Relaxed structures from a DFT study of interstitial Ir at the 1/2⟨110⟩ 60° dislocation in Ir (Fm-3m)

They can include metastable forms and reference structures, such as a clean host or a free molecule. Learned potentials proposed many of the starting structures, and made any amorphous part.

The defect in the dipole's cell (Ir631), relaxed in PBEsol with the first 423 atoms held:
631
Lattice="41.2196 0 -0.6772 1.2199 26.5685 0.7014 0 0 8.1259" pbc="T T T"
Ir 24.336 1.26 -0.314
Ir 30.854 3.17 -0.224
Ir 26.027 3.374 -0.24
Ir 32.51 5.323 -0.163
Ir 27.737 5.492 -0.171
Ir 22.82 5.698 -0.175
Ir 37.247 5.254 -0.142
Ir 34.148 7.5 -0.118
Ir 38.822 7.468 -0.115
Ir 29.502 7.641 -0.119
Ir 24.94 7.872 -0.109
Ir 20.484 8.04 -0.073
Ir 35.735 9.694 -0.085
Ir 40.367 9.702 -0.11
Ir 31.114 9.81 -0.072
Ir 26.536 10.019 -0.053
Ir 16.011 7.983 0.024
Ir 21.998 10.23 -0.01
Ir 28.119 12.183 -0.007
Ir 23.564 12.403 0.025
Ir 29.71 14.351 0.036
Ir 17.475 10.246 0.074
Ir 19.005 12.484 0.07
Ir 25.146 14.57 0.064
Ir 15.953 14.682 0.139
Ir 20.551 14.695 0.09
Ir 26.728 16.74 0.107
Ir 22.118 16.889 0.12
Ir 12.946 10.178 0.213
Ir 14.444 12.432 0.158
Ir 11.351 14.57 0.23
Ir 23.715 19.074 0.159
Ir 25.382 21.24 0.206
Ir 11.497 7.925 0.259
Ir 9.859 12.287 0.304
Ir 27.056 23.379 0.269
Ir 28.732 25.497 0.338
Ir 23.893 25.694 0.313
Ir 8.376 9.992 0.387
Ir 5.27 12.09 0.448
Ir 6.76 14.384 0.36
Ir 2.274 7.549 0.544
Ir 6.922 7.704 0.468
Ir 3.773 9.811 0.503
Ir 3.997 3.19 0.607
Ir 0.762 5.301 0.563
Ir 5.506 5.436 0.586
Ir 7.292 1.122 0.678
Ir 8.803 3.365 0.669
Ir 10.305 5.602 0.677
Ir 12.145 1.304 0.775
Ir 17.028 1.386 0.948
Ir 13.699 3.519 0.879
Ir 21.9 1.357 1.022
Ir 18.641 3.585 1.041
Ir 26.766 1.15 1.052
Ir 28.447 3.265 1.122
Ir 23.597 3.489 1.104
Ir 15.245 5.711 1.092
Ir 34.88 5.274 1.2
Ir 39.614 5.263 1.228
Ir 30.131 5.398 1.186
Ir 25.317 5.599 1.183
Ir 20.22 5.746 1.175
Ir 36.484 7.469 1.239
Ir 41.159 7.496 1.235
Ir 31.819 7.558 1.235
Ir 27.206 7.746 1.238
Ir 18.258 8.008 1.315
Ir 22.705 7.995 1.259
Ir 33.421 9.737 1.276
Ir 38.051 9.682 1.26
Ir 28.818 9.905 1.289
Ir 24.265 10.141 1.319
Ir 30.401 12.073 1.334
Ir 19.733 10.259 1.379
Ir 25.842 12.299 1.363
Ir 21.284 12.469 1.398
Ir 27.432 14.466 1.405
Ir 22.851 14.649 1.43
Ir 13.752 7.978 1.495
Ir 15.216 10.219 1.49
Ir 16.726 12.467 1.462
Ir 13.652 14.636 1.533
Ir 18.251 14.704 1.465
Ir 24.428 16.827 1.468
Ir 15.171 16.891 1.512
Ir 19.802 16.921 1.481
Ir 12.038 19.034 1.535
Ir 26.037 19 1.513
Ir 16.707 19.131 1.51
Ir 21.382 19.122 1.511
Ir 8.789 21.141 1.481
Ir 13.537 21.285 1.504
Ir 18.272 21.353 1.531
Ir 10.291 23.387 1.456
Ir 15.081 23.522 1.514
Ir 11.82 25.629 1.454
Ir 12.154 12.372 1.579
Ir 9.054 14.484 1.645
Ir 10.546 16.768 1.584
Ir 23.007 21.306 1.554
Ir 24.653 23.467 1.613
Ir 19.867 23.557 1.579
Ir 16.652 25.742 1.564
Ir 21.483 25.749 1.647
Ir 9.222 7.81 1.74
Ir 10.664 10.097 1.656
Ir 7.565 12.187 1.735
Ir 26.309 25.604 1.682
Ir 6.079 9.893 1.807
Ir 3.131 5.362 1.928
Ir 4.603 7.618 1.871
Ir 1.461 9.747 1.895
Ir 4.875 1.031 1.997
Ir 6.399 3.274 1.99
Ir 7.892 5.521 1.958
Ir 9.719 1.218 2.072
Ir 11.224 3.461 2.081
Ir 14.583 1.353 2.225
Ir 19.468 1.397 2.347
Ir 16.165 3.555 2.34
Ir 12.782 5.647 2.277
Ir 24.336 1.26 2.395
Ir 21.138 3.581 2.435
Ir 30.854 3.17 2.485
Ir 26.027 3.374 2.469
Ir 32.51 5.323 2.546
Ir 27.737 5.492 2.538
Ir 17.706 5.741 2.507
Ir 22.82 5.698 2.534
Ir 37.247 5.254 2.567
Ir 34.148 7.5 2.59
Ir 38.822 7.468 2.594
Ir 29.502 7.641 2.589
Ir 24.94 7.872 2.6
Ir 20.484 8.04 2.636
Ir 35.735 9.694 2.624
Ir 40.367 9.702 2.598
Ir 31.114 9.81 2.636
Ir 16.011 7.983 2.732
Ir 26.536 10.019 2.656
Ir 21.998 10.23 2.698
Ir 28.119 12.183 2.702
Ir 23.564 12.403 2.733
Ir 29.71 14.351 2.745
Ir 17.475 10.246 2.783
Ir 19.005 12.484 2.778
Ir 25.146 14.57 2.772
Ir 15.953 14.682 2.848
Ir 20.551 14.695 2.799
Ir 26.728 16.74 2.816
Ir 17.486 16.921 2.847
Ir 22.118 16.889 2.828
Ir 11.166 21.22 2.848
Ir 7.888 23.301 2.78
Ir 12.688 23.464 2.837
Ir 9.407 25.544 2.772
Ir 12.946 10.178 2.922
Ir 14.444 12.432 2.867
Ir 11.351 14.57 2.938
Ir 12.857 16.839 2.896
Ir 9.711 18.96 2.923
Ir 14.371 19.093 2.871
Ir 19.045 19.142 2.863
Ir 23.715 19.074 2.867
Ir 25.382 21.24 2.915
Ir 15.905 21.333 2.87
Ir 20.639 21.343 2.898
Ir 17.475 23.554 2.904
Ir 14.233 25.7 2.857
Ir 11.497 7.925 2.968
Ir 9.859 12.287 3.013
Ir 8.244 16.68 2.993
Ir 27.056 23.379 2.977
Ir 22.258 23.529 2.953
Ir 28.732 25.497 3.046
Ir 23.893 25.694 3.022
Ir 19.07 25.762 2.969
Ir 8.376 9.992 3.096
Ir 6.76 14.384 3.069
Ir 6.922 7.704 3.177
Ir 3.773 9.811 3.212
Ir 5.27 12.09 3.156
Ir 3.997 3.19 3.316
Ir 0.762 5.301 3.272
Ir 5.506 5.436 3.295
Ir 2.274 7.549 3.253
Ir 7.292 1.122 3.386
Ir 8.803 3.365 3.377
Ir 10.305 5.602 3.386
Ir 12.145 1.304 3.484
Ir 13.699 3.519 3.587
Ir 17.028 1.386 3.657
Ir 21.9 1.357 3.731
Ir 18.641 3.585 3.749
Ir 26.766 1.15 3.761
Ir 28.447 3.265 3.831
Ir 23.597 3.489 3.813
Ir 15.245 5.711 3.801
Ir 34.88 5.274 3.908
Ir 39.614 5.263 3.937
Ir 30.131 5.398 3.894
Ir 25.317 5.599 3.892
Ir 20.22 5.746 3.883
Ir 36.484 7.469 3.947
Ir 41.159 7.496 3.944
Ir 31.819 7.558 3.943
Ir 27.206 7.746 3.947
Ir 18.258 8.008 4.023
Ir 22.705 7.995 3.968
Ir 33.421 9.737 3.985
Ir 38.051 9.682 3.968
Ir 28.818 9.905 3.998
Ir 24.265 10.141 4.028
Ir 30.401 12.073 4.043
Ir 19.733 10.259 4.088
Ir 25.842 12.299 4.071
Ir 21.284 12.469 4.106
Ir 27.432 14.466 4.114
Ir 22.851 14.649 4.139
Ir 13.752 7.978 4.203
Ir 15.216 10.219 4.199
Ir 16.726 12.467 4.17
Ir 13.652 14.636 4.241
Ir 18.251 14.704 4.174
Ir 24.428 16.827 4.177
Ir 15.171 16.891 4.221
Ir 19.802 16.921 4.19
Ir 12.038 19.034 4.244
Ir 26.037 19 4.222
Ir 16.707 19.132 4.218
Ir 21.382 19.122 4.219
Ir 8.789 21.141 4.19
Ir 13.537 21.285 4.213
Ir 18.272 21.353 4.239
Ir 10.291 23.387 4.164
Ir 15.081 23.522 4.222
Ir 11.82 25.629 4.163
Ir 12.154 12.372 4.288
Ir 10.546 16.768 4.292
Ir 23.007 21.306 4.263
Ir 24.653 23.467 4.322
Ir 19.867 23.557 4.287
Ir 16.652 25.742 4.273
Ir 9.222 7.81 4.449
Ir 10.664 10.097 4.365
Ir 7.565 12.187 4.444
Ir 9.054 14.484 4.353
Ir 26.309 25.604 4.39
Ir 21.483 25.749 4.355
Ir 6.079 9.893 4.516
Ir 3.131 5.362 4.637
Ir 4.603 7.618 4.579
Ir 1.461 9.747 4.604
Ir 4.875 1.031 4.705
Ir 6.399 3.274 4.699
Ir 7.892 5.521 4.667
Ir 9.719 1.218 4.78
Ir 11.224 3.461 4.79
Ir 14.583 1.353 4.933
Ir 16.165 3.555 5.048
Ir 12.782 5.647 4.985
Ir 24.336 1.26 5.103
Ir 19.468 1.397 5.056
Ir 21.138 3.581 5.144
Ir 30.854 3.17 5.194
Ir 26.027 3.374 5.178
Ir 27.737 5.492 5.246
Ir 17.706 5.741 5.216
Ir 22.82 5.698 5.243
Ir 32.51 5.323 5.254
Ir 37.247 5.254 5.275
Ir 34.148 7.5 5.299
Ir 38.822 7.468 5.302
Ir 29.502 7.641 5.298
Ir 24.94 7.872 5.308
Ir 20.484 8.04 5.344
Ir 35.735 9.694 5.333
Ir 40.367 9.702 5.307
Ir 31.114 9.81 5.345
Ir 16.011 7.983 5.441
Ir 26.536 10.019 5.365
Ir 21.998 10.23 5.407
Ir 28.119 12.183 5.411
Ir 23.564 12.403 5.442
Ir 17.475 10.246 5.492
Ir 19.005 12.484 5.487
Ir 29.71 14.351 5.454
Ir 25.146 14.57 5.481
Ir 20.551 14.695 5.508
Ir 26.728 16.74 5.525
Ir 22.118 16.889 5.537
Ir 7.888 23.301 5.489
Ir 12.688 23.464 5.546
Ir 9.407 25.544 5.481
Ir 12.946 10.178 5.63
Ir 14.444 12.432 5.576
Ir 11.351 14.57 5.647
Ir 15.953 14.682 5.556
Ir 12.857 16.839 5.605
Ir 17.486 16.921 5.556
Ir 9.711 18.96 5.631
Ir 14.371 19.093 5.58
Ir 19.045 19.142 5.572
Ir 23.715 19.074 5.576
Ir 11.166 21.22 5.557
Ir 25.382 21.24 5.623
Ir 15.905 21.333 5.579
Ir 20.639 21.343 5.607
Ir 17.475 23.554 5.613
Ir 14.233 25.7 5.565
Ir 11.497 7.925 5.676
Ir 9.859 12.287 5.722
Ir 8.244 16.68 5.702
Ir 27.056 23.379 5.686
Ir 22.258 23.529 5.662
Ir 23.893 25.694 5.73
Ir 19.07 25.762 5.678
Ir 8.376 9.992 5.804
Ir 6.76 14.384 5.778
Ir 28.732 25.497 5.755
Ir 6.922 7.704 5.885
Ir 3.773 9.811 5.921
Ir 5.27 12.09 5.865
Ir 3.997 3.19 6.024
Ir 0.762 5.301 5.981
Ir 5.506 5.436 6.003
Ir 2.274 7.549 5.961
Ir 7.292 1.122 6.095
Ir 8.803 3.365 6.086
Ir 10.305 5.602 6.094
Ir 12.145 1.304 6.192
Ir 13.699 3.519 6.296
Ir 17.028 1.386 6.366
Ir 21.9 1.357 6.439
Ir 26.766 1.15 6.47
Ir 28.447 3.265 6.539
Ir 23.597 3.489 6.521
Ir 18.641 3.585 6.458
Ir 15.245 5.711 6.509
Ir 34.88 5.274 6.617
Ir 39.614 5.263 6.645
Ir 30.131 5.398 6.603
Ir 25.317 5.599 6.6
Ir 20.22 5.746 6.592
Ir 36.484 7.469 6.656
Ir 41.159 7.496 6.652
Ir 31.819 7.558 6.652
Ir 27.206 7.746 6.655
Ir 18.258 8.008 6.732
Ir 22.705 7.995 6.677
Ir 33.421 9.737 6.694
Ir 38.051 9.682 6.677
Ir 28.818 9.905 6.707
Ir 24.265 10.141 6.737
Ir 19.733 10.259 6.796
Ir 30.401 12.073 6.752
Ir 25.842 12.299 6.78
Ir 21.284 12.469 6.815
Ir 27.432 14.466 6.823
Ir 22.851 14.649 6.848
Ir 13.752 7.978 6.912
Ir 15.216 10.219 6.908
Ir 16.726 12.467 6.879
Ir 18.251 14.704 6.882
Ir 24.428 16.827 6.886
Ir 15.171 16.891 6.929
Ir 19.802 16.921 6.899
Ir 26.037 19 6.931
Ir 16.707 19.132 6.927
Ir 21.382 19.122 6.928
Ir 8.789 21.141 6.899
Ir 13.537 21.285 6.922
Ir 18.272 21.353 6.948
Ir 10.291 23.387 6.873
Ir 15.081 23.522 6.931
Ir 11.82 25.629 6.871
Ir 12.154 12.372 6.997
Ir 13.652 14.636 6.95
Ir 10.546 16.768 7.001
Ir 12.038 19.034 6.952
Ir 23.007 21.306 6.971
Ir 24.653 23.467 7.03
Ir 19.867 23.557 6.996
Ir 16.652 25.742 6.982
Ir 10.664 10.097 7.074
Ir 9.054 14.484 7.062
Ir 26.309 25.604 7.099
Ir 21.483 25.749 7.064
Ir 9.222 7.81 7.158
Ir 6.079 9.893 7.224
Ir 7.565 12.187 7.153
Ir 3.131 5.362 7.346
Ir 4.603 7.618 7.288
Ir 1.461 9.747 7.313
Ir 4.875 1.031 7.414
Ir 6.399 3.274 7.407
Ir 7.892 5.521 7.376
Ir 9.719 1.218 7.489
Ir 11.224 3.461 7.498
Ir 14.583 1.353 7.642
Ir 12.782 5.647 7.694
Ir 19.468 1.397 7.765
Ir 16.165 3.555 7.757
Ir 21.138 3.581 7.852
Ir 17.706 5.741 7.925
Ir 7.888 23.301 8.198
Ir 9.407 25.544 8.19
Ir 12.857 16.839 8.313
Ir 17.486 16.921 8.265
Ir 9.711 18.96 8.34
Ir 14.371 19.093 8.289
Ir 19.045 19.142 8.28
Ir 11.166 21.22 8.266
Ir 15.905 21.333 8.287
Ir 20.639 21.343 8.316
Ir 12.688 23.464 8.254
Ir 17.475 23.554 8.321
Ir 14.233 25.7 8.274
Ir 8.244 16.68 8.411
Ir 22.258 23.529 8.371
Ir 19.07 25.762 8.387
Ir 29.179 1.055 -0.289
Ir 34.017 0.856 -0.223
Ir 35.655 3.022 -0.155
Ir 40.329 16.333 -0.161
Ir 38.874 0.831 -0.086
Ir 40.433 3.07 -0.088
Ir 37.288 11.884 -0.085
Ir 38.826 14.075 -0.099
Ir 32.687 11.983 -0.042
Ir 34.257 14.153 -0.024
Ir 35.814 16.316 -0.03
Ir 31.288 16.518 0.059
Ir 32.881 18.68 0.096
Ir 28.339 18.896 0.148
Ir 34.523 20.801 0.153
Ir 30.012 21.051 0.213
Ir 37.013 23.076 0.337
Ir 31.833 23.192 0.273
Ir 33.545 25.304 0.365
Ir 0.678 11.94 0.524
Ir 2.185 14.198 0.457
Ir 2.478 0.969 0.646
Ir 38.586 25.17 0.606
Ir 41.96 23.082 0.749
Ir 40.645 20.817 0.939
Ir 31.6 0.953 1.084
Ir 36.847 20.654 1.07
Ir 36.45 0.789 1.21
Ir 38.039 3.027 1.238
Ir 33.26 3.09 1.157
Ir 39.597 11.887 1.237
Ir 41.114 14.143 1.192
Ir 39.53 18.508 1.205
Ir 34.983 11.916 1.292
Ir 36.534 14.085 1.294
Ir 38.063 16.287 1.259
Ir 31.981 14.244 1.359
Ir 33.553 16.409 1.375
Ir 29.016 16.631 1.442
Ir 35.14 18.57 1.379
Ir 5.525 23.231 1.449
Ir 2.205 25.314 1.384
Ir 7.013 25.464 1.4
Ir 30.627 18.792 1.485
Ir 7.391 18.868 1.597
Ir 32.333 20.946 1.557
Ir 4.131 20.977 1.552
Ir 27.696 21.148 1.563
Ir 34.267 23.088 1.624
Ir 29.425 23.285 1.625
Ir 5.946 16.586 1.678
Ir 2.811 18.686 1.694
Ir 31.131 25.409 1.703
Ir 2.976 12.008 1.839
Ir 4.471 14.293 1.761
Ir 1.386 16.399 1.781
Ir 36.026 25.169 1.757
Ir 0.066 0.895 1.984
Ir 1.604 3.128 1.961
Ir 39.469 23.05 1.953
Ir 40.986 25.229 2.035
Ir 29.179 1.055 2.42
Ir 41.778 18.58 2.424
Ir 34.028 0.853 2.476
Ir 40.331 16.319 2.538
Ir 38.849 0.811 2.63
Ir 35.656 3.025 2.556
Ir 40.422 3.06 2.622
Ir 37.289 11.882 2.622
Ir 38.824 14.085 2.595
Ir 37.336 18.501 2.649
Ir 32.687 11.981 2.668
Ir 34.254 14.153 2.683
Ir 35.807 16.315 2.682
Ir 31.293 16.521 2.768
Ir 32.907 18.682 2.801
Ir 38.588 20.827 2.834
Ir 3.143 23.158 2.802
Ir 4.606 25.385 2.754
Ir 28.34 18.899 2.855
Ir 1.816 20.897 2.92
Ir 34.758 20.854 2.866
Ir 6.468 21.055 2.878
Ir 30.035 21.051 2.911
Ir 5.088 18.782 2.996
Ir 36.728 22.91 3.033
Ir 31.836 23.192 2.977
Ir 3.659 16.495 3.082
Ir 33.565 25.303 3.074
Ir 0.678 11.941 3.232
Ir 2.183 14.21 3.164
Ir 38.486 25.094 3.32
Ir 2.474 0.965 3.356
Ir 41.914 23.072 3.436
Ir 40.904 20.686 3.703
Ir 31.601 0.957 3.789
Ir 36.443 0.781 3.922
Ir 38.035 3.024 3.949
Ir 33.26 3.091 3.867
Ir 39.596 11.892 3.943
Ir 41.114 14.137 3.898
Ir 39.542 18.508 3.886
Ir 34.982 11.916 4.002
Ir 36.536 14.084 3.999
Ir 38.069 16.261 3.969
Ir 31.981 14.247 4.068
Ir 33.558 16.418 4.087
Ir 29.015 16.631 4.149
Ir 35.141 18.603 4.133
Ir 2.195 25.304 4.093
Ir 7.018 25.465 4.108
Ir 30.627 18.789 4.183
Ir 32.343 20.946 4.243
Ir 5.532 23.233 4.156
Ir 7.39 18.868 4.306
Ir 4.127 20.983 4.257
Ir 27.695 21.149 4.268
Ir 34.28 23.084 4.342
Ir 29.442 23.288 4.332
Ir 5.944 16.587 4.387
Ir 2.811 18.69 4.405
Ir 31.139 25.411 4.408
Ir 2.976 12.012 4.546
Ir 4.47 14.296 4.47
Ir 1.383 16.403 4.498
Ir 36.012 25.175 4.482
Ir 36.885 20.717 4.614
Ir 0.038 0.869 4.694
Ir 1.597 3.119 4.668
Ir 40.936 25.171 4.738
Ir 39.48 22.803 4.771
Ir 29.179 1.055 5.129
Ir 34.028 0.85 5.183
Ir 40.333 16.321 5.248
Ir 41.763 18.603 5.158
Ir 38.844 0.797 5.333
Ir 35.652 3.033 5.262
Ir 40.422 3.059 5.327
Ir 37.288 11.881 5.331
Ir 38.832 14.071 5.301
Ir 32.686 11.979 5.377
Ir 34.257 14.153 5.39
Ir 35.812 16.303 5.391
Ir 37.369 18.401 5.368
Ir 31.286 16.519 5.474
Ir 32.882 18.688 5.513
Ir 3.153 23.159 5.507
Ir 4.614 25.388 5.46
Ir 28.34 18.896 5.562
Ir 34.561 20.814 5.635
Ir 30.01 21.045 5.604
Ir 6.463 21.056 5.587
Ir 5.089 18.781 5.704
Ir 1.861 20.884 5.711
Ir 31.831 23.192 5.686
Ir 3.657 16.496 5.793
Ir 36.686 22.961 5.81
Ir 33.549 25.304 5.78
Ir 0.677 11.94 5.94
Ir 2.18 14.211 5.876
Ir 38.466 25.063 6.006
Ir 2.477 0.969 6.061
Ir 41.977 23.08 6.149
Ir 40.676 20.802 6.337
Ir 31.6 0.957 6.498
Ir 36.442 0.768 6.626
Ir 33.261 3.088 6.573
Ir 41.113 14.136 6.614
Ir 39.536 18.495 6.605
Ir 38.035 3.024 6.653
Ir 34.983 11.915 6.71
Ir 39.595 11.893 6.655
Ir 36.539 14.084 6.709
Ir 38.078 16.241 6.681
Ir 31.983 14.25 6.776
Ir 33.549 16.403 6.792
Ir 35.115 18.55 6.81
Ir 2.206 25.311 6.797
Ir 7.019 25.465 6.818
Ir 29.014 16.63 6.858
Ir 30.619 18.791 6.898
Ir 38.106 20.885 6.908
Ir 5.53 23.236 6.866
Ir 7.392 18.867 7.013
Ir 32.277 20.933 6.958
Ir 4.163 20.973 6.994
Ir 27.705 21.148 6.978
Ir 29.428 23.285 7.042
Ir 5.945 16.586 7.096
Ir 2.804 18.699 7.116
Ir 34.258 23.075 7.065
Ir 31.132 25.409 7.12
Ir 4.469 14.295 7.177
Ir 1.38 16.407 7.209
Ir 35.953 25.184 7.189
Ir 2.976 12.008 7.253
Ir 0.069 0.896 7.399
Ir 1.604 3.128 7.376
Ir 41.005 25.228 7.44
Ir 39.595 22.95 7.481
Ir 41.753 18.611 7.871
Ir 37.36 18.502 7.994
Ir 3.139 23.162 8.214
Ir 4.609 25.387 8.169
Ir 6.482 21.053 8.3
Ir 5.089 18.784 8.412
Ir 1.796 20.904 8.362
Ir 3.658 16.495 8.499
